DFT results

1. BaSrCu2As2 (space group P-3m1): r2SCAN As 4p orbital occupancy per atom 4.7, occupied As 4p band center relative to the Fermi level -2.94 eV
2. tetragonal InAu<sub>4</sub>Mn (space group P4/mmm): r2SCAN Mn-site μ<sub>spin</sub> magnitude (incl. SOC) 4.26 μB